First-principles data

Task: estimate the r²SCAN+D3(BJ) result for a neutral niobium-on-molybdenum antisite in Nb2MoSe6 (space group P-1, no. 2) (36-site supercell).
Answer: mean outward NN displacement Δr around the defect 0.006 Å and largest atomic shift in the host crystal 0.202 Å

Q: What does HISS give for the (100) surface of Fr5AuBr4 (space group I4/mmm, no. 139) (d_slab = 7.8 Å)?
A: The calculated electronic band gap is 2.50 eV.

Task: estimate the r2SCAN result for CsRbOsO4 (space group I-4).
Answer: average volume per atom 26.9 A^3/atom

Q: What does PBEsol give for GaAl4PAs4 (space group Imm2, no. 44)?
A: The directionally averaged hole effective mass (harmonic mean) is 0.229 m₀, the G_Hill is 41.54 GPa, the VRH-averaged elastic modulus E is 105.0 GPa, the ν_H is 0.264 and the Vickers hardness predicted by an empirical model is 6.273 GPa.

Task: estimate the LDA result for a zirconium dopant on a vanadium site in Nb2VMo (space group F-43m, no. 216) (1/8 substitution) (remark: doubtful: it includes the strain energy of another functional's geometry).
Answer: substitutional energy 0.37 eV

Q: What does PBEsol give for a neutral nickel vacancy (site 1 of 4) in PtNi4CuAl6 (space group P4mm, no. 99) (24-site supercell)?
A: The N(E) within ~0.4 eV of E_F is 0.358 states/eV per atom.

Task: estimate the TM result for a bismuth dopant on an arsenic site in BaHfAs2O8 (space group P-3, no. 147) (Bi doping level: 25%) (remark: doubtful).
Answer: calculated largest energy gap near the Fermi level 2.027 eV

Q: What does PET-MAD-S 1.6 (machine-learned potential) give for a neutral silver-on-indium antisite (next to 3 Ag, 3 Au, 3 In and 2 Ni) in NiAuAgIn2 (space group P3m1, no. 156) (30-atom supercell, referenced to the pure elements)?
A: The E_f is 0.62 eV.

Q: What does LDA give for a neutral sulfur vacancy in Sc2CS (space group R-3m, no. 166) (28-atom supercell, referenced to the pure elements) (remark: doubtful: it includes the strain energy of another functional's geometry)?
A: The E_f is 4.58 eV.

Q: What does HSEsol give for a sheet of CuSO4?
A: The ionization potential is 9.08 eV.

Task: estimate the r2SCAN result for the (0001) surface of plutonium trichloride (PuCl3) (space group P63/m, no. 176) (d_slab = 6.2 Å) (remark: doubtful).
Answer: electron work function 4.79 eV

Task: estimate the LDA result for Li5CrCl8 (space group Cmmm, no. 65).
Answer: largest atomic spin magnetic moment 2.895 Bohr magnetons

Task: estimate the HSEsol result for the (110) surface of LaYAgZn (space group F-43m) (10.3 Å film).
Answer: electron work function 3.22 eV

Task: estimate the LDA result for Si substituting for P (site 2 of 5) in In5AlP5Sb (space group P3m1) (1 in 15) (remark: doubtful).
Answer: M_tot per cell 0.440 Bohr magnetons and largest atomic spin magnetic moment 0.065 Bohr magnetons

Task: estimate the PBE0@PBE result for an atomically thin sheet of In6TeS3Se2 (space group Cm, no. 8) (2L).
Answer: calculated electronic band gap 2.43 eV

Task: estimate the r2SCAN result for the (311) surface of α-chromium metal (d_slab = 11.5 Å).
Answer: N(E) within ~0.2 eV of E_F 0.709 states/eV per atom